First-principles data

## fluorine-passivated Si0.5Ge0.5(100)-2×1 surface with a single F bonded to every dimer atom, etch step (*GeF)(*Si)2SiF + HF(g) → (*GeF)(*Si)SiF2 + *SiH (HF breaking the Si-Si back bond), Si site with initial bond lengths Si–F 1.60 Å, Si–Si 2.35 and 2.36 Å, Si–Ge 2.47 Å, cleavage of the 2.36 Å bond, 1.22 nm² surface cell
RPBE//r2SCAN+rVV10 results
remark: not checked against measurements; one random arrangement of the alloy
ΔE_ads prior to reaction (< 0 when bound): -0.13 eV
product energy minus the sum of the isolated reactant energies: -0.39 eV

## α-cristobalite SiO2(101) with 4.9 single silanols per nm², reaction OH* + CF3COOH → O2CCF3* + H2O (surface group's replacement), 1.63 nm² cell
r2SCAN+rVV10 results
remark: not checked against measurements
adsorption energy of the reactant before it reacts (negative values mean binding): -0.92 eV
reaction energy ΔE, separated reactants → separated products: 0.09 eV
energy of the separated products relative to the separated reactants, at the best site found: 0.01 eV
E(adsorbed products) − E(separated reactants), before desorption: -0.50 eV
desorption energy E_des (gaseous product): 0.59 eV